Simulation summary

LiAg3O2 (space group Ibam) by DFT (PBE) -> harmonic mean of the directional hole effective masses 0.577 m_e